MgCaBaTe3 (space group R3m, No. 160) by Meep, on r²SCAN with the gap of HSE06 => zone efficiency of a planar lens at 532 nm 62 %